With LDA, we obtain for Hf₃N (R-3c) (remark: doubtful: it includes the strain energy of another functional's geometry) an enthalpy of formation of -1.1 eV atom⁻¹.